DFT results

Compound & Space group & System & Method & Computed smallest direct gap [eV] \\
\hline
C$_6$HF$_2$N$_3$O$_6$ & C2 & at 1.5 GPa & GW (G0W0 from r2SCAN) & 5.884 \\
Ba3ZrTi2O9 & Amm2 & -1% biaxial strain in the (001) plane & evGW0@r2SCAN & 4.003 \\
CuCdHgGaSe$_4$ & I$\bar{4}$ & - & evGW0@r2SCAN & 0.448 \\
Ag2SnSSe2 & Cmc21 & +3.38% shear strain between [010] and [100] & r²SCAN & 0.296 \\